Computed values

compound; case; method; remark; height of the crossing point above the initial-state minimum in the configuration coordinate diagram, electron capture at q = +1 [eV]; Marcus barrier for conduction-band electron capture by the +1 charge state [eV]
4H-SiC; C-site F complexed with the F interstitial (F_C–F_i), on the quasi-cubic site of C, net spin 1 μB at charge +1 and 0 μB at charge 0; HSE06; such barriers missed their lab check, and real ones can be far lower; 0.14; 0.13